Simulation summary

| crystal | system | theory | remark | result |
|---|---|---|---|---|
| Si(100) 2×1 with both atoms of every dimer bearing one H | etch step Cl2(g) → Cl (on its neighbour Si) + Cl (on the site's own Si), with the surface's Si-Si (the named bond) parted (the first reaction of Cl2 near the Si-Si dimer bond of (*Si)2(*SiH)SiH), simulation cell with a 1.18 nm² cross-section parallel to the surface | transition-state theory on RPBE//r2SCAN+rVV10 | r2SCAN+rVV10 missed its lab check on barriers; another bond may react more easily | log10 of the rate of crossing the barrier in s⁻¹ (from the gas at 1 Torr, per free site, 25 °C) -6.3; log10 of the rate of crossing the barrier in s⁻¹ (from the gas at 1 Torr, per free site, 250 °C) -2.3; log10 of the rate of crossing the barrier in s⁻¹ (from the gas at 1 Torr, per free site, 600 °C) -0.1 |
| α-cristobalite SiO2(101) surface with 4.9 single silanols/nm² | etch step (*O)3SiF + H2S(g) → (*O)2SiF(SH) + *OH (H2S breaking the Si-O back bond), computational cell spanning 1.63 nm² in the surface plane | transition-state theory on HSE06-D3(BJ)//r2SCAN+rVV10 with a CCSD(T) cluster correction | r2SCAN+rVV10 missed its lab check on barriers | log10 of the rate of crossing the barrier in s⁻¹ (from the gas at 1 Torr, per free site, 25 °C) -27.7; log10 of the rate of crossing the barrier in s⁻¹ (from the gas at 1 Torr, per free site, 250 °C) -15.0; log10 of the rate of crossing the barrier in s⁻¹ (from the gas at 1 Torr, per free site, 600 °C) -8.1; log10 of the rate constant of crossing the barrier in s⁻¹ (from the adsorbed state, 25 °C) -25.1; log10 of the rate constant of crossing the barrier in s⁻¹ (from the adsorbed state, 250 °C) -9.4; log10 of the rate constant of crossing the barrier in s⁻¹ (from the adsorbed state, 600 °C) -1.0 |